Calculated properties

| compound | space group | system | theory | remark | result |
|---|---|---|---|---|---|
| trigonal NbWS$_{2}$Se$_{2}$ | P3m1, trigonal | substitutional P impurity at the S site (next to 3 Nb), 1-in-8 replacement | vdW-DF-C09 | - | average DOS within approximately ±0.4 eV of the Fermi level 0.381 states/eV per atom |
| tetragonal Cu$_{15}$Al$_{4}$ | P4/mmm, tetragonal | substitutional Zn impurity at the Al site (site 2 of 2), dopant: Zn, 25% | PBE+D3(BJ) | - | average DOS within approximately ±0.4 eV of the Fermi level 0.299 states/eV per atom |
| orthorhombic YAlSi | Cmcm, orthorhombic | neutral Al-on-Y antisite, calculated in a cell of 36 atoms | r2SCAN meta-GGA | - | average DOS within approximately ±0.4 eV of the Fermi level 0.315 states/eV per atom |
| hexagonal NbHfTe$_{4}$ | P-6m2, hexagonal | substitutional As impurity at the Te site (next to 3 Nb), dopant: As, 6.25% | rev-vdW-DF2 | - | average DOS within approximately ±0.4 eV of the Fermi level 0.517 states/eV per atom |
| hexagonal TaNb$_{4}$N$_{5}$ | P-6m2, hexagonal | substitutional Ti impurity at the Ta site, 1-in-4 replacement | r2SCAN meta-GGA | - | average DOS within approximately ±0.4 eV of the Fermi level 0.198 states/eV per atom |
| HfZr3N4 | Pm-3m | - | r2SCAN meta-GGA | - | average DOS within approximately ±0.4 eV of the Fermi level 0.320 states/eV per atom; Hill shear modulus 160.4 GPa; Hill Young's modulus E$_{H}$ 402.0 GPa; energy relative to the composition-weighted average of HfN and ZrN in their Fm-3m forms 3.274 meV per atom; ν$_{VRH}$ 0.253; isotropic aggregate V$_{P}$ 7.404 km/s |
| Ti2NbAl5 | Pmm2 | neutral Nb-on-Al antisite (site 2 of 5), 32-atom cell | DFT (PBEsol) | - | average DOS within approximately ±0.4 eV of the Fermi level 0.585 states/eV per atom |
| monoclinic ZrTi$_{2}$N$_{3}$ | C2/m, monoclinic | substitutional Nb impurity at the Zr site, 1-in-5 replacement | DFT (PBE) | - | average DOS within approximately ±0.4 eV of the Fermi level 0.435 states/eV per atom |
| tetragonal ZrNbO$_{4}$ | P-4m2, tetragonal | - | DFT (PBEsol) | doubtful | average DOS within approximately ±0.4 eV of the Fermi level 0.503 states/eV per atom |
| rhombohedral Ga$_{2}$NP | R3m, rhombohedral | - | rSCAN | - | average DOS within approximately ±0.4 eV of the Fermi level 0.066 states/eV per atom |
| trigonal Hf$_{3}$CN$_{2}$ | P-3m1, trigonal | +0.8% in-plane biaxial strain, (0001)-oriented (pseudocubic {111}) | DFT (PBE) | - | average DOS within approximately ±0.4 eV of the Fermi level 0.280 states/eV per atom |
| Mo6SnS8 | R-3 | Se substituting for S (3-fold site), 12.5% Se | DFT (PBEsol) | doubtful | average DOS within approximately ±0.4 eV of the Fermi level 0.473 states/eV per atom |
| hexagonal Ti$_{2}$AlN | P6$_{3}$/mmc, hexagonal | substitutional W impurity at the Ti site, 1-in-16 replacement | RPBE | - | average DOS within approximately ±0.4 eV of the Fermi level 0.430 states/eV per atom |
| Ti$_{3}$AlC$_{2}$ MAX phase | - | substitutional Zr impurity at the Ti site (3-fold site), 1-in-24 replacement | DFT (PBEsol) | - | average DOS within approximately ±0.4 eV of the Fermi level 0.324 states/eV per atom |
| trigonal NbReSi | P31m, trigonal | substitutional Ge impurity at the Si site (6-fold site), 1-in-9 replacement | DFT (PBE) | - | average DOS within approximately ±0.4 eV of the Fermi level 0.514 states/eV per atom |
| orthorhombic TaMo | Cmmm, orthorhombic | - | DFT-LDA | - | average DOS within approximately ±0.4 eV of the Fermi level 0.723 states/eV per atom |
| Sn2GeSi | P3m1 | Ga substituting for Si (next to 1 Si and 3 Sn), 25% Ga | DFT (PBE) | - | average DOS within approximately ±0.4 eV of the Fermi level 0.181 states/eV per atom |
| rhombohedral Si$_{2}$CGe | R3m, rhombohedral | neutral Ge vacancy, calculated in a cell of 28 atoms | DFT (PBEsol) | - | average DOS within approximately ±0.4 eV of the Fermi level 0.165 states/eV per atom |
| stannite-type Cu$_{2}$FeSnSe$_{4}$ | - | - | r2SCAN meta-GGA | - | average DOS within approximately ±0.4 eV of the Fermi level 0.216 states/eV per atom; maximum local spin moment 3.279 Bohr magnetons |
| orthorhombic NbVN$_{2}$ | Pmm2, orthorhombic | - | TPSS | doubtful: the average over energy may be far from the value at the Fermi level itself, and can even change the other way | average DOS within approximately ±0.4 eV of the Fermi level 0.177 states/eV per atom |
| orthorhombic LiIr$_{3}$ | Imm2, orthorhombic | substitutional Pd impurity at the Ir site (next to 8 Ir and 4 Li), dopant: Pd, 6.67% | DFT (PBE) | - | average DOS within approximately ±0.4 eV of the Fermi level 0.653 states/eV per atom |
| monoclinic Ti$_{4}$GeSi$_{7}$ | C2, monoclinic | - | r2SCAN meta-GGA | - | average DOS within approximately ±0.4 eV of the Fermi level 0.337 states/eV per atom |
| rhombohedral HfNbCN | R3m, rhombohedral | substitutional Zr impurity at the Nb site, 1-in-7 replacement | DFT (PBEsol) | - | average DOS within approximately ±0.4 eV of the Fermi level 0.299 states/eV per atom |
| CuTe | - | freestanding sheet | rev-vdW-DF2 | - | average DOS within approximately ±0.4 eV of the Fermi level 0.369 states/eV per atom |
| Mo3VS7Se | Cm | - | GFN1-xTB (tight binding) | doubtful: it relaxed to a cell whose proportions differ from the given one's by over 8% | average DOS within approximately ±0.4 eV of the Fermi level 0.434 states/eV per atom |
| monoclinic Hf$_{2}$Sn$_{2}$S$_{3}$TeSe$_{4}$ | Pm, monoclinic | - | r2SCAN+D3(BJ) | - | average DOS within approximately ±0.4 eV of the Fermi level 0.146 states/eV per atom; energy relative to the composition-weighted average of Hf$_{2}$Sn$_{2}$S$_{3}$Se$_{5}$ and Hf$_{2}$Sn$_{2}$S$_{3}$Te$_{5}$ in their Pm forms -3.548 meV per atom |
| tetragonal HfTi$_{3}$N$_{4}$ | P4/mmm, tetragonal | substitutional C impurity at the N site (next to 6 Ti), dopant: C, 6.25% | r2SCAN meta-GGA | - | average DOS within approximately ±0.4 eV of the Fermi level 0.392 states/eV per atom |
| monoclinic Co$_{2}$NiSi$_{6}$ | C2/m, monoclinic | neutral Ni vacancy, calculated in a cell of 36 atoms | r2SCAN meta-GGA | - | average DOS within approximately ±0.4 eV of the Fermi level 0.251 states/eV per atom |
| monoclinic RuIr$_{6}$ | C2/m, monoclinic | - | PW91 | - | average DOS within approximately ±0.4 eV of the Fermi level 0.911 states/eV per atom |
| cubic Co$_{3}$NiSi$_{8}$ | Pm-3m, cubic | - | LDA (VWN) | - | average DOS within approximately ±0.4 eV of the Fermi level 0.279 states/eV per atom |
| orthorhombic CSi$_{2}$ | Fddd, orthorhombic | - | r2SCAN meta-GGA | - | average DOS within approximately ±0.4 eV of the Fermi level 0.200 states/eV per atom |
| cubic Li$_{2}$MgTl | Fm-3m, cubic | substitutional Zn impurity at the Tl site, dopant: Zn, 12.5% | DFT (PBEsol) | doubtful | average DOS within approximately ±0.4 eV of the Fermi level 0.302 states/eV per atom |